DFT results

crystal; symmetry; system; theory; remark; result
the gas-phase reaction B(SMe)3 → B(SMe)2 + SMe; -; -; a collision-limit estimate on r2SCAN-D4//PBE0-D3(BJ); not checked against measurements; "upper limit of log10 k∞ (k∞ in s⁻¹) at 200 °C -22.7; upper limit of log10 k∞ (k∞ in s⁻¹) at 300 °C -15.3; upper limit of log10 k∞ (k∞ in s⁻¹) at 400 °C -10.1"
Ge dangling bond (backed by two Ge and one Si) with added H near the interface of SiO2 on relaxed Si0.25Ge0.75(001); -; at a depth of 0.5 Å in the Si0.25Ge0.75 from interface 2; HISS; "one site in one model; shallow levels aren't counted; a lower structure may be missing"; charge state stable throughout the band gap of Si0.25Ge0.75 0.00 e
reaction Ru(tmm)* → Ru* + tmm* on Ru/Si-terminated CsCl-type RuSi(110); -; tmm: trimethylenemethane; RPBE//rev-vdW-DF2; -; forward activation barrier from the adsorbed reactant 2.05 eV
gas-phase dissociation AlH2(nPr)⁺ → AlH2⁺ + nPr; -; -; ωB97M-V//ωB97X-D3(BJ); not checked against measurements; ΔE of dissociation at 0 K 1.60 eV
thermal atomic layer deposition of Al3Ta on Al-terminated Al3Ta(110) using TaI5 followed by Al(CH3CH(CH2)CH3)3; -; doses: 10 Pa for 2 s then 100 Pa for 10 s, with 5 s purges; a mean-field microkinetic model on rev-vdW-DF2 (worse than guessing on published processes); "this model missed its lab check; growth from the precursor alone may be false; saturation is unsure, as dense layers rebuild the surface; the cycles deposit an excess of the co-reactant's metal, off the film's composition; the amount may depend on the film's assumed reach; the co-reactant alone keeps depositing its own metal"; "net areal density of Al atoms added per cycle at 300 °C 980000 atoms/nm²; net areal density of Ta atoms added per cycle at 300 °C 2.3 atoms/nm²; net areal density of Al atoms added per cycle at 400 °C 7e+06 atoms/nm²; net areal density of Ta atoms added per cycle at 400 °C 10 atoms/nm²"
WOCl4 adsorbed on Ir(111), with a quarter layer of O in fcc hollows (2×2); -; coverage 0.98 per nm², reacted: split into WOCl3 (on Ir and O) and Cl (on Ir), 1 W-Cl bond opened; r2SCAN+rVV10; "not checked against measurements; other products may be lower"; energy change on reactive adsorption of the gas-phase molecule (negative if exothermic) -3.01 eV
low-density a-InGaZnO4 model with ρ = 5.53 g·cm⁻³; -; "In atom (neighbours O at 2.05, 2.06, 2.19, 2.26, 2.30 and 2.52 Å; nearest metal In at 3.10 Å; 4.59 Å from the defect) at an O vacancy (charge +1; the missing O was bonded to 2 In and 1 Ga; nearest metals In at 1.9 Å, In at 2.2 Å, Ga at 2.9 Å, Ga at 3.2 Å and Zn at 3.2 Å)"; r²SCAN; "a learned potential made the glass; this form is never the stable one in HSE06"; "N_s↑ − N_s↓ in the atom's PAW sphere 0.001 electrons; n_p↑ − n_p↓ within the atomic PAW sphere 0.000 electrons; net spin of d character in the atom's projector augmented-wave sphere 0.000 electrons"
atomic O adsorbed on β-Si3N4(0001) with 6.0 Si-H and 6.0 NH per nm²; -; adsorbate density 0.67 nm^-2; RPBE-D3//r2SCAN+rVV10; "not checked against measurements; at best metastable, as a reacted form is lower in r2SCAN+rVV10; a bond of the surface opens"; "E_ads (negative for stable adsorption) -2.52 eV; adsorption energy using one-half the total energy of free O2 as the zero 0.38 eV"
non-crystalline In–Ga–Zn oxide with [In]:[Ga]:[Zn] = 1:4:1; -; "hydroxyl's O at interstitial H (charge -1; with two electrons trapped on metals)"; LAK ΔSCF on r2SCAN geometries; "a learned potential made the glass; without the cell's charged background, about 0.2 eV higher per unit of positive charge; some sites may ionize in a larger cell; some sites include a lasting rearrangement of the glass; most sites are probably less stable than at charge +1"; "mean O 1s binding energy of 8 sites minus that of all O atoms in the defect-free film 1.06 eV; ΔBE(O 1s) relative to the O mean in the defect-free film (min of 8 sites) 0.03 eV; O 1s BE shift vs. the defect-free film's O mean (highest of 8 sites) 1.50 eV"
gaseous BHEt2; -; -; PBE0-D3(BJ); -; "B-H bond length (central atom to ligand) 1.205 Å; B-C bond length (central atom to ligand) 1.561 Å; central B atomic charge from intrinsic atomic orbitals 0.22 e; q_Bader(B), central atom 1.96 e"
interstitial O in a stack with an a-HfO2 dielectric and Pt(111) top and bottom electrodes; -; 1.9 Å from the terminating plane of the electrode at interface 2, density per area 9.9×10¹³ cm⁻²; GGA-PBEsol; "one site in one model; includes a wider rearrangement of the stack; only its sign was checked against measurements"; electron barrier shift (positive for an increase in effective work function) 0.42 eV
corundum (alumina); -; oxygen-site hydrogen (H_O), defect charge -1, off-center H resembling an interstitial next to a vacancy, scattering by free carriers excluded, 1e20 defects per cm³, mean over crystal directions; HSE06 (partly with r2SCAN force constants) + T-matrix and Boltzmann transport; "the same calculation in r2SCAN missed its lab check on dopants that give free carriers; the defect's scattering is probably a little low"; "lattice thermal conductivity κ_L at 200 K 46.3 W m⁻¹ K⁻¹; lattice thermal conductivity κ_L at 400 K 21.2 W m⁻¹ K⁻¹; lattice thermal conductivity κ_L at 600 K 14.4 W m⁻¹ K⁻¹"
H/Si(100)-(2×1) at one H per dimer atom; -; Si2Cl6 adsorbed, lateral cell area: 1.18 nm²; r2SCAN+rVV10; -; "adsorption-induced dipole moment per cell, positive if its positive end points away from the surface -0.03 e Å; zero-point energy correction to the adsorption energy 0.01 eV; ΔS_ads^harm at 250 °C, 1 bar -177 J/(mol K)"
PtAl; P213; suspended (100)-oriented film, 0.24 nm in thickness,, 2 atomic layers, both surfaces Al/Pt-terminated and cut 0.92 Å above the next Al/Pt plane, T = 300 K, transport along the higher-conductivity in-plane <100> direction; r²SCAN; not checked against measurements; "ballistic conductance per unit width G/W 4.09 G₀/nm; ballistic Landauer conductance per cross-sectional area G/A 1.30 ×10¹⁵ S/m²; per-area ballistic conductance ratio (G/A)/(G/A)_bulk 6.42; CRTA conductivity divided by the bulk value at identical τ 12.3"
a vacancy of W beside an adatom of H in free-standing monolayer 2H-WSe2; -; -; rev-vdW-DF2; not checked against measurements; association energy for neutral defects (> 0 is attractive) 2.09 eV
anatase-phase TiO2(101) slab, bare at the start, after O → 2 F replacement at 1.7 O sites per nm²; -; lateral cell area of 1.16 nm²; HSE06//r2SCAN+rVV10; -; vacuum-level shift ΔE_vac from the unmodified surface, with the slab-interior potential as reference 0.79 eV
(110)-oriented Mo surface carrying 50% of a monolayer of O in threefold hollows with 2×1 ordering; -; reaction MeOH → OMe* + H* (dissociative adsorption), 1.12 nm² slab cell; r2SCAN+rVV10; -; "ΔZPE‡ (transition state minus adsorbed state) -0.13 eV; zero-point energy correction to the transition-state energy relative to the separated reactants -0.07 eV; ZPE(adsorbed state before reaction) − ZPE(separated reactants) 0.07 eV; change in the product's energy relative to the separated reactants on including ZPE 0.04 eV"
gas-phase dissociative electron attachment e⁻ + BCl2(OSiMe3) → BCl2 + OSiMe3⁻; -; -; B2GP-PLYP-D3(BJ)//ωB97X-D3(BJ); not checked against measurements; reaction threshold energy from thermochemistry at 0 K 3.57 eV
third transition state in the aqueous cleavage of the B-O bond of B(OH)2-OSi(OH)3 (a cluster model of borosilicate glass) by acid hydrolysis with H3O⁺; -; "1 further explicit water, etchant at 1 mol/L, associative path; at this point: B-O breaks and H transfer"; B3LYP-D4/C-PCM; -; "boron–oxygen separation along the bond to the leaving group 1.796 Å; imag. freq. (abs. value) 383 cm⁻¹"
gaseous Mo(EtCp)(CO)⁺; -; triplet, cation of: carbonyl(ethylcyclopentadienyl)molybdenum; ωB97M-V//ωB97X-D3(BJ); the singlet is spin-contaminated, so the true gap may differ much; S–T gap E_singlet − E_triplet (without ZPVE) 0.24 eV
HfO2 (amorphous, 6.7 surface OH per nm²); -; "surface Hf atom (bonded to 6 O, and to O of the adsorbate; 3.3 Å below the adsorbate-free surface's top heavy atom) beside intact adsorbed CF3COOH, 0.84 nm⁻² coverage"; r2SCAN on r2SCAN+rVV10 geometries; "one small patch, and a learned potential made the glass; at best metastable, as a reacted form is lower; a bond of the surface opens"; "ground-state partial charge on Hf from Bader analysis 2.63 e; Bader charge on core-ionised Hf, counting the hole's positive charge 2.78 e"
otherwise H-covered Ge(001)-2×1; -; "reaction SiH3* + H* → SiH2* + H2(g) (elimination from an adsorbed fragment; the group's H leaves with the other site's H) at the two atoms of one dimer (Ge-SiH3 and Ge-H), 2.56 nm² cell"; HSE06-D3(BJ)//r2SCAN+rVV10; "not checked against measurements; a structure isn't fully relaxed; the path's product lies well above the lowest"; "ΔE_rxn (separated products) 2.38 eV; desorption energy of the gas-phase product 0.05 eV"
clean GaN(10-10) surface; -; "etch step (*N)2(*NCl)GaCl → the surface without it + GaCl(g) (GaCl leaving; once the site has reacted with 1 Cl2), periodic slab with a lateral area of 0.99 nm²"; rev-vdW-DF2//r2SCAN+rVV10; "not checked against measurements; a spin crossing wasn't calculated; it's only for a move to another site; the saddle may be that of another motion"; "activation energy barrier 3.18 eV; maximum energy increase from any state to any later state along the reaction path, counting desorption 5.72 eV"
non-crystalline In–Ga–Zn oxide with [In]:[Ga]:[Zn] = 3:1:1; -; "In atom (neighbours O at 2.08, 2.11, 2.14, 2.16 and 2.27 Å; nearest metal Ga at 3.04 Å; 2.88 Å from the defect) at interstitial H (charge 0; as H on metal; nearest metals Zn at 1.7 Å, Zn at 2.0 Å, In at 2.9 Å, In at 3.0 Å and In at 3.2 Å)"; r²SCAN; "a learned potential made the glass; the structure isn't a minimum in HSE06; this form is never the stable one in HSE06"; "N_s↑ − N_s↓ in the atom's PAW sphere -0.002 electrons; n_p↑ − n_p↓ within the atomic PAW sphere -0.002 electrons; net spin of d character in the atom's projector augmented-wave sphere 0.000 electrons"